At the r²SCAN with a full core hole level, an O atom (neighbours Zn at 1.95 Å (which has 4 O), In at 2.05 Å (5 O), In at 2.07 Å (5 O)) in low-density amorphous InGaZnO₄ (5.24 g/cm³) (defect-free, melt-quenched sample 1, broadened by 1 eV, energy scale aligned to the experimental peak of ZnO) (remark: such values missed their lab check; a learned potential made the glass) shows an onset energy of the oxygen K-edge NEXAFS spectrum at the 0.25 Mb level of 531.39 eV, an O K-edge XAS intensity-weighted average energy (IWAE, 528–548 eV) of 538.18 eV, an O K-edge NEXAFS peak position (1st of 3) of 532.8 eV, a photon energy of O K-edge absorption peak 2 of 3 of 536.0 eV and an O K-edge absorption peak energy (3rd of 3 peaks) of 539.0 eV.